Simulation summary

We ran r²SCAN+rVV10 on monoclinic HfO2 of space group P21/c doped with Al (6.25% of cation sites) and Y (6.25% of cation sites), compensated by vacancies on 3.12% of O sites (stress-free, one quasi-random Hf28Al2Y2O62 cell) and found that its CN_eff(Al) is 5.2, its average bond distance of Al to its bonded neighbors is 1.910 Å, its CN_eff(Hf) is 6.5, its average bond distance of Hf to its bonded neighbors is 2.117 Å, its CN_eff(Y) is 6.8 and its average bond distance of Y to its bonded neighbors is 2.256 Å.
When wurtzite AlN co-doped with B (8.33% of cation sites) and Gd (8.33% of cation sites) (stress-free, one quasi-random Al40B4Gd4N48 cell) is calculated with r²SCAN+rVV10, the CN_eff(Al) is 4.0, the average bond distance of Al to its bonded neighbors is 1.897 Å, the CN_eff(B) is 3.4, the average bond distance of B to its bonded neighbors is 1.597 Å, the CN_eff(Gd) is 4.0 and the average bond distance of Gd to its bonded neighbors is 2.205 Å.
When tetragonal (P42/nmc) Hf0.5Zr0.5O2 with Al on 12.5% of the cation sites, Ce on 6.25% of the cation sites and compensating vacancies on 3.12% of the O sites (stress-free, one quasi-random Hf13Zr13Al4Ce2O62 cell) is calculated with r²SCAN+rVV10 (remark: the tetragonal cell is distorted, and is tetragonal only on average), the CN_eff(Al) is 4.3, the average bond distance of Al to its bonded neighbors is 1.819 Å, the CN_eff(Hf) is 6.6, the average bond distance of Hf to its bonded neighbors is 2.133 Å, the CN_eff(Zr) is 6.3 and the average bond distance of Zr to its bonded neighbors is 2.133 Å.
When AlN in the flat-layer P6_3/mmc-type hexagonal structure (planarity imposed), 16.7% of cation sites occupied by Lu (clamped to the wurtzite phase's (0001) plane at -3% biaxial strain, one quasi-random Al40Lu8N48 cell) is calculated with r²SCAN+rVV10, the CN_eff(Al) is 3.2, the average bond distance of Al to its bonded neighbors is 1.778 Å, the CN_eff(Lu) is 4.0, the average bond distance of Lu to its bonded neighbors is 2.094 Å, the CN_eff(N) is 3.0 and the average bond distance of N to its bonded neighbors is 1.795 Å.
When AlN in the flat-layer P6_3/mmc-type hexagonal structure (planarity imposed), 33.3% of cation sites occupied by Dy (stress-free, one quasi-random Al32Dy16N48 cell) is calculated with r²SCAN+rVV10, the CN_eff(Al) is 4.0, the average bond distance of Al to its bonded neighbors is 1.958 Å, the CN_eff(Dy) is 4.7, the average bond distance of Dy to its bonded neighbors is 2.256 Å, the CN_eff(N) is 3.7 and the average bond distance of N to its bonded neighbors is 2.013 Å.
We ran r²SCAN+rVV10 on wurtzite AlN co-doped with Be (8.33% of cation sites) and Si (8.33% of cation sites) (stress-free, one quasi-random Al40Be4Si4N48 cell) and found that its CN_eff(Al) is 3.9, its average bond distance of Al to its bonded neighbors is 1.880 Å, its CN_eff(Be) is 4.0, its average bond distance of Be to its bonded neighbors is 1.814 Å, its CN_eff(Si) is 4.0 and its average bond distance of Si to its bonded neighbors is 1.772 Å.
When Al0.83Sc0.17N (wurtzite), Gd content 16.7% of cation sites (stress-free, one quasi-random Al32Sc8Gd8N48 cell) is calculated with r²SCAN+rVV10, the CN_eff(Al) is 3.9, the average bond distance of Al to its bonded neighbors is 1.916 Å, the CN_eff(Gd) is 4.0, the average bond distance of Gd to its bonded neighbors is 2.238 Å, the CN_eff(Sc) is 4.0 and the average bond distance of Sc to its bonded neighbors is 2.092 Å.
When Al0.67Sc0.33N (wurtzite), Y content 16.7% of cation sites ((0001) film at +1% biaxial strain, one quasi-random Al24Sc16Y8N48 cell) is calculated with r²SCAN+rVV10, the CN_eff(Al) is 3.9, the average bond distance of Al to its bonded neighbors is 1.926 Å, the CN_eff(Sc) is 4.1, the average bond distance of Sc to its bonded neighbors is 2.113 Å, the CN_eff(Y) is 4.2 and the average bond distance of Y to its bonded neighbors is 2.247 Å.